Computed values

1. Ru monomer on a monolayer of Ni strained pseudomorphically to Co(0001): RPBE (remark: not checked against measurements; the added element's arrangement is assumed) hopping diffusion barrier in the easiest direction 0.115 eV
2. bare Pnma-NiSi(010) (shortest cell edge along b), Ti atom (bonded to 4 Cl, and to Si of the surface) of intact adsorbed TiCl4, adsorption density 0.89 nm⁻²: r2SCAN+rVV10 (remark: the thin slab distorts; the surface is metastable, as it has a lower form; may be in another magnetic state; at best metastable, as a reacted form is lower) shortest bond length Ti-Cl 2.20 Å, longest bond length Ti-Cl 2.54 Å, bond length Ti-Si (to the surface) 2.58 Å, height above the adsorbate-free surface's top heavy atom 2.1 Å
3. amorphous mixed oxide of indium, gallium and zinc in the atomic proportions 3:1:2, In atom (bonded to 6 O at 2.11 to 2.32 Å), quenched, defect-free, sample ID 5: r2SCAN (remark: such values missed their lab check, which had only other elements; a learned potential made the glass) quadrupole coupling C_Q of ¹¹⁵In 123 MHz, field-gradient asymmetry η 0.48
4. CaNiIn2 in Cmcm, r2SCAN structure, axes a < c < b: LAK ballistic conductance per area (across the (001) plane) 0.604 ×10¹⁵ S/m², ballistic conductance per area (across the (100) plane) 0.525 ×10¹⁵ S/m², ballistic conductance per area (across the (010) plane) 0.376 ×10¹⁵ S/m², ballistic conductance per area (across the (110) plane) 0.514 ×10¹⁵ S/m², ballistic conductance per area (across the (101) plane) 0.544 ×10¹⁵ S/m², ballistic conductance per area (across the (011) plane) 0.561 ×10¹⁵ S/m²
5. the gas-phase dissociative electron attachment e⁻ + AlCl3(NH3) → AlCl3⁻ + NH3: r2SCAN-D4//ωB97X-D3(BJ) (remark: not checked against measurements) thermochemical threshold energy at 0 K 0.13 eV
6. gaseous SnH(NMe2), name: (dimethylamido)hydridotin: PBE0-D3(BJ)//ωB97X-D3(BJ) (remark: not checked against measurements) vertical ionization energy 8.32 eV, adiabatic ionization energy 7.62 eV, vertical electron affinity 0.45 eV, adiabatic electron affinity 0.65 eV, anion vertical detachment energy 0.82 eV
7. Mg-substituted polar orthorhombic ZrO₂ with Mg on 3.12% of cation sites and 1.56% of the O sites vacant to compensate it, Zr₃₁MgO₆₃ SQS (one configuration), (001) film, in-plane strain -3% biaxial, single domain, long axis labelled 1, polarization axis labelled 3 with its sense taken from the fluorite parent: PBEsol (remark: not checked against measurements) piezoelectric constant e31 -0.11 C/m², piezoelectric constant e32 -2.08 C/m², piezoelectric constant e15 0.06 C/m², piezoelectric constant e24 0.98 C/m²
8. Rb3Cu8Se6 in C2/m, r2SCAN structure, axes b < c < a: r2SCAN + SOC + Boltzmann transport with a constant mean free path (remark: the same calculation in r2SCAN missed its lab check; so anisotropic that a polycrystal's value can lie far from the mean; numerically unsure, as it hardly conducts in one direction) ordinary weak-field Hall coefficient at 295 K (negative if electron-like) (averaged over directions) 8.76 ×10⁻¹⁰ m³/C
9. interstitial O at the asymmetric 52.2° grain boundary (3 -4 0)/(2 -11 10) (Σ75) in bcc Mo, site ranked 1 of 142 from the most stable by a learned potential, 0.67 solute atoms per nm²: LAK + Landauer transport (remark: the same calculation in r2SCAN missed its lab check on pure metals' clean boundaries) specific resistance added to the clean boundary's 0.010 fΩ m², specific resistance 1.01 fΩ m², mean electron reflection probability (incident from the (3 -4 0) grain) 53.8 %, mean electron reflection probability (incident from the (2 -11 10) grain) 53.1 %, Landauer conductance per area 0.5293 ×10¹⁵ S/m²
10. 4H-SiC(000-1), with one H on each top C atom, etch step (*Si)3CH + HCl(g) → (*Si)2CH2 + *SiCl (HCl breaking the C-Si back bond), 0.98 nm² cell: HSE06-D3(BJ)//r2SCAN+rVV10 (remark: on the hexagonally stacked one of this polytype's two terraces) theoretical gap of the thin slab with its surface states (before the step) 3.52 eV, highest occupied level of the slab (before the step, relative to vacuum) -4.45 eV, lowest unoccupied level of the slab (before the step, relative to vacuum) -0.93 eV
11. dimerized Si(100) slab (2×1 reconstruction, one terminal H per dimer atom), band of the umbrella of CH3 bonded to N (3 modes per cell) at the reacting site after the step Si-H* + Hf(NEtMe)4 → Si-Hf(NEtMe)3* + HNEtMe, supercell cross-section 1.2 nm²: rev-vdW-DF2 (remark: not checked against measurements; the product may have lower forms) infrared intensity (per cell, field normal to the surface) 0.2 km/mol
12. amorphous Ga-Zn oxide (Ga:Zn = 1:1), Ga atom (bonded to 4 O; to 5 O without the defect; 3.71 Å from the defect) at an O vacancy (charge +2; the missing O was bonded to 1 Ga and 3 Zn; nearest metals Zn at 2.0 Å, Zn at 2.3 Å, Zn at 2.5 Å, Ga at 3.2 Å and Ga at 3.2 Å): r2SCAN (remark: not checked against measurements; a learned potential made the glass; includes a lasting rearrangement of the glass; without the cell's charged background, about 0.2 eV higher per unit of positive charge; with the core hole its sign may differ) initial-state Ga 1s binding-energy shift (relative to its element's mean in the defect-free film) 0.33 eV, initial-state Ga 1s binding-energy shift (relative to the same atom without the defect) 0.23 eV
13. Si solute at the Σ3 (111)[11̄0] STGB in fcc Cu, solute coverage of one atom per 0.66 nm²: r2SCAN (remark: this method missed its lab check) segregation energy from a substitutional site in bulk Cu (negative if bound) (most stable site) -0.02 eV
14. isolated V atom on a suspended pristine GaSe monolayer: r2SCAN+rVV10 (remark: this method missed its lab check) binding energy (at its deepest site, against the free atom, positive if bound) 2.58 eV, energy relative to bulk V (at its deepest site) 2.33 eV
15. pair of neutral He and Xe atoms in vacuum, lowest-energy state found, with respect to the isolated atoms: scalar-relativistic MP2 (remark: the same calculation in r2SCAN missed its lab check on noble gases' repulsion below 80 eV; less sure, as one determinant describes the pair poorly) interaction energy (0.1 Å apart) 7221.4 eV, interaction energy (0.125 Å apart) 5004.1 eV
16. the gas-phase dissociation GeFI⁻ → GeF⁻ + I: ωB97M-V//ωB97X-D3(BJ) (remark: not checked against measurements) dissociation energy at 0 K 3.27 eV
17. three-layer MoSe₂/WSe₂/MoSe₂ vdW heterostack with stacking order AbA-BcB-CbC (lowest layer first), atomic planes listed from the bottom, A/B/C for anions, layers strained to share one in-plane unit cell: r2SCAN+rVV10 (remark: not checked against measurements) lattice constant 3.303 Å, biaxial strain of the MoSe2 layer 0.01 %, biaxial strain of the WSe2 layer -0.02 %, interlayer binding energy (per interface) 21.78 meV/Å², electrostatic potential step (vacuum above minus below) -47.9 mV, out-of-plane 2D polarization (positive upward) -0.424 pC/m
18. amorphous mixed oxide of indium, gallium and zinc in the atomic proportions 5:1:6, O atom (bonded to 3 In and 1 Zn; 2.63 Å from the defect) at an O vacancy holding one H (charge -1; as H on metal; the missing O was bonded to 1 In, 1 Ga and 2 Zn; nearest metals Zn at 1.9 Å, Ga at 1.9 Å, In at 2.2 Å, Zn at 2.3 Å and Zn at 3.4 Å): HSE06 on r2SCAN geometries (remark: such values missed their lab check; a learned potential made the glass; it may ionize in a larger cell; metals trap two of the electrons, and in HSE06 such forms are almost never as stable as charge +1) quadrupole coupling C_Q of ¹⁷O 2.59 MHz
19. amorphous Si₂N₂O (1.7 NH₂/nm², 3.4 OH/nm², 3.4 NH/nm²), reaction N-H* + Ru(tmm)(CO)3 → N-Ru(CO)3(tmm·H)* (Ru(tmm)(CO)3 = tricarbonyl(trimethylenemethane)ruthenium), 1.18 nm² supercell, gas pressure 10 Pa: transition-state theory on rev-vdW-DF2//r2SCAN+rVV10 (remark: this method missed its lab check on sticking probabilities; a lower path may exist; its edge-sharing tetrahedra may be unusually reactive; one patch of a glass that a learned potential made; the slab has a lower form; with estimated vibrations) log10 of the rate constant of the reaction from the adsorbed state in s⁻¹ (250 °C) -0.7
20. gas-phase dissociative electron attachment e⁻ + Re(O)Me → ReMe + O⁻: B2GP-PLYP-D3(BJ)//ωB97X-D3(BJ) (remark: not checked against measurements; includes a large, rough spin-orbit shift) thermochemical threshold energy at 0 K 5.28 eV
21. Cl atom transfer from adsorbed SiCl₂I₂ to the Si-terminated (112) surface of tetragonal MoSi₂, leaving SiClI₂*: rev-vdW-DF2 (remark: this method missed its lab check; an adsorbate has partly split; the path may rise further; the barrier may be far too high, as the path may not begin at the reactant's lowest pose; only an estimate, as no saddle converged) activation barrier from the adsorbed reactant 0.45 eV
22. anatase TiO₂ in I4₁/amd, tetragonal, calcium replacing titanium (Ca_{Ti}): DD-RSH-CAM zero phonon line (electron capture at charge -1) 2.70 eV, relaxation energy (electron capture at charge -1) 1.75 eV, mean phonon energy (electron capture at charge -1) 55 meV, lower bound on the Huang Rhys factor (electron capture at charge -1) 31.6, classical barrier to nonradiative capture (electron capture at charge -1) 0.13 eV, emission peak if radiative (electron capture at charge -1) 0.96 eV
23. bare (0001)-oriented ruthenium surface, surface Ru atom (bonded to 9 Ru, and to S of the adsorbate; level with the adsorbate-free surface's top heavy atom; one of 2 alike) beside intact adsorbed SF4, adsorption density 0.99 nm⁻²: r2SCAN ΔSCF on r2SCAN+rVV10 geometries (remark: its lab check passed, but had no case like this; at best metastable, as a reacted form is lower) core-level Ru 3d5/2 binding energy (from the Fermi level, calibrated to one measured line) 279.61 eV, core-level Ru 3d5/2 binding-energy shift (relative to the substrate's own line) -0.38 eV, initial-state part of the Ru 3d5/2 shift (relative to the substrate's own line) -0.38 eV, final-state (screening) part of the Ru 3d5/2 shift (relative to the substrate's own line) 0.00 eV
24. Y/Nb co-substituted Pca2₁ HfO₂ (Y on 3.12% of cation sites, Nb on 3.12% of cation sites), fully relaxed Hf₃₀YNbO₆₄ supercell, one special quasi-random structure: r2SCAN+rVV10 effective coordination number of Y 6.8, mean bond length of Y 2.256 Å, effective coordination number of Hf 6.8, mean bond length of Hf 2.131 Å, effective coordination number of Nb 6.5, mean bond length of Nb 2.045 Å